diamond cubic Si (Fd-3m), vacancy of Si next to interstitial Cl, net spin 1 μB at charge +2 and 0 μB at charge +1 by r2SCAN + one-dimensional multiphonon theory with HSE06 coupling (remark: may be a broken-symmetry spin state; one charge would lose its carrier to a band; such values missed their lab check badly, and real capture can be far faster) => direct non-radiative multiphonon capture cross-section for holes at 300 K, defect initially in charge state +1 1.5e-16 cm²
monoclinic HfO2 (P21/c), As on O's site, on the O site with 3 Hf neighbours at a mean 2.08 Å, net spin 1 μB at charge 0 and 0 μB at charge -1 by DD-r2SCAN + one-dimensional multiphonon theory with HSE06 coupling (remark: one charge is never the lowest (negative U); such values missed their lab check badly, and real capture can be far faster) => σn(T = 300 K) for direct multiphonon capture of an electron at a defect of charge 0 6.1e-22 cm²
4H-silicon carbide, Ir-on-Si substitution (Ir_Si), on the hexagonal site of Si, net spin 2 μB at charge -1 and 3 μB at charge -2 by HSE06 + one-dimensional multiphonon theory (remark: such values missed their lab check badly, and real capture can be far faster) => σn(T = 300 K) for direct multiphonon capture of an electron at a defect of charge -1 5.2e-17 cm², σn(T = 150 K) for direct multiphonon capture of an electron at a defect of charge -1 1.5e-17 cm², σn(T = 450 K) for direct multiphonon capture of an electron at a defect of charge -1 8.6e-17 cm², electron trapping coefficient at 300 K via direct multiphonon emission, trap charge state -1 prior to capture 1e-09 cm³/s, Ea of the electron capture cross section around 300 K, defect initially in charge state -1 0.04 eV
IGZO (InGaZnO4) (P2/m), vacancy–vacancy complex (V_O–V_Ga), with its cations ordered, on the O site with 2 Ga + 2 Zn neighbours at a mean 1.99 Å, net spin 1 μB at charge +2 and 2 μB at charge +1, in a metastable form at charge +2 by HISS + one-dimensional multiphonon theory with HSE06 coupling (remark: may be a broken-symmetry spin state; one charge is never the lowest (negative U); other routes probably dominate; such values missed their lab check badly, and real capture can be far faster) => direct non-radiative multiphonon capture cross-section for holes at 300 K, defect initially in charge state +1 1.8e-20 cm²
gallium(III) nitride (GaN), vacancy–Sc complex (V_Ga–Sc_Ga), net spin 3 μB at charge 0 and 2 μB at charge -1 by r2SCAN + one-dimensional multiphonon theory with HSE06 coupling (remark: the spin is unsure; from an extrapolated curve; other routes probably dominate; such values missed their lab check badly, and real capture can be far faster) => direct non-radiative multiphonon capture cross-section for holes at 300 K, defect initially in charge state -1 1.3e-15 cm²
monoclinic zirconium dioxide (P21/c), Os-on-Zr substitution (Os_Zr), net spin 1 μB at charge -3 and 0 μB at charge -4, in a metastable form at charge -4 by HISS + one-dimensional multiphonon theory with HSE06 coupling (remark: one charge is never the lowest (negative U); it has rearranged away from the named sites; the repulsion is overstated; such values missed their lab check badly, and real capture can be far faster) => σn(T = 300 K) for direct multiphonon capture of an electron at a defect of charge -3 9.7e-23 cm²
alpha-quartz silicon dioxide, H–As complex (H_i–As_Si), net spin 1 μB at charge +1 and 0 μB at charge 0, in a metastable form at charge +1 by HSE06 + one-dimensional multiphonon theory (remark: it has rearranged away from the named sites; one charge is never the lowest (negative U); from an extrapolated curve; such values missed their lab check badly, and real capture can be far faster) => direct non-radiative multiphonon capture cross-section for holes at 300 K, defect initially in charge state 0 2.6e-15 cm², direct non-radiative multiphonon capture cross-section for holes at 150 K, defect initially in charge state 0 3.7e-15 cm², direct non-radiative multiphonon capture cross-section for holes at 450 K, defect initially in charge state 0 2.1e-15 cm², nonradiative hole capture coefficient at 300 K, direct multiphonon emission, for a centre initially in charge state 0 1.5e-08 cm³/s, activation energy of the hole capture cross section near 300 K for charge state 0 -0.01 eV
A-type lanthana, vacancy on the O sublattice (V_O), on the O site with 6 La neighbours at a mean 2.73 Å, net spin 1 μB at charge +1 and 0 μB at charge 0 by DD-r2SCAN + one-dimensional multiphonon theory with HSE06 coupling (remark: other routes probably dominate; such values missed their lab check badly, and real capture can be far faster) => σn(T = 300 K) for direct multiphonon capture of an electron at a defect of charge +1 1.2e-16 cm²
monoclinic gallium(III) oxide, Ni-on-Ga substitution (Ni_Ga), on the Ga site with 6 O neighbours at a mean 2.00 Å, net spin 1 μB at charge 0 and 2 μB at charge -1 by r2SCAN + one-dimensional multiphonon theory with HSE06 coupling (remark: the host also self-traps holes; from an extrapolated curve; other routes probably dominate; such values missed their lab check badly, and real capture can be far faster) => direct non-radiative multiphonon capture cross-section for holes at 300 K, defect initially in charge state -1 9.7e-15 cm²
beta-Si3N4 (P63/m), Sb on N's site, on the N site with 3 Si neighbours at a mean 1.74 Å, net spin 1 μB at charge -1 and 0 μB at charge -2, in a metastable form at charge -2 by r2SCAN + one-dimensional multiphonon theory with HSE06 coupling (remark: it has rearranged away from the named sites; one charge is never the lowest (negative U); from an extrapolated curve; other routes probably dominate; such values missed their lab check badly, and real capture can be far faster) => direct non-radiative multiphonon capture cross-section for holes at 300 K, defect initially in charge state -2 2.3e-21 cm²
alpha-Al2O3 (R-3c), Ca on Al's site, net spin 3 μB at charge +2 and 2 μB at charge +1 by DD-r2SCAN + one-dimensional multiphonon theory with HSE06 coupling (remark: the spin is unsure; the carrier changes its orbital on the way; from an extrapolated curve; such values missed their lab check badly, and real capture can be far faster) => direct non-radiative multiphonon capture cross-section for holes at 300 K, defect initially in charge state +1 2.6e-18 cm²